V_O defect in the interface region of a-Al₂O₃ on a-SiO₂, site in the amorphous SiO₂ film, 5.9 Å off interface 1, CN = 2 (Si); HSE (remark: one site in one model; not converged with the cell's size; this method missed its lab check); optical (vertical) transition level ε_opt(+2→+1) with respect to the valence band maximum of amorphous Al₂O₃: 4.64 eV; ionic relaxation energy in charge state +1 after a vertical transition from charge state +2: 2.28 eV; optical (vertical) transition level ε_opt(+1→+2) with respect to the valence band maximum of amorphous Al₂O₃: 0.28 eV; ionic relaxation energy in charge state +2 after a vertical transition from charge state +1: 2.08 eV; mass-weighted structural difference between the equilibrium geometries in charge states +2 and +1: 4.7 amu^½ Å